Simulation summary

At the r²SCAN+rVV10 level, Fe(CO)₅ adsorbed on the α-cristobalite SiO₂ (101) surface (4.9 single silanols nm⁻²) (not dissociated, surface concentration 0.61E14 cm-2) shows a nearest nonbonded approach of adsorbate O to surface H of 2.45 angstrom.